First-principles data

PBEsol ΔSCF on r2SCAN+rVV10 geometries predicts that a surface Rh atom (bonded to 9 Rh, and to F of the adsorbate; 0.1 Å above the adsorbate-free surface's top heavy atom; one of 3 alike) beside intact adsorbed TiF4 on Rh(111) (clean surface) (coverage 1.01 per nm²) (remark: its lab check passed, but had no case like this) has a Rh 3d5/2 BE (vs. E$_F$, one-point calibration to experiment) of 306.96 eV and a XPS chemical shift of Rh 3d5/2 from the substrate component of -0.26 eV.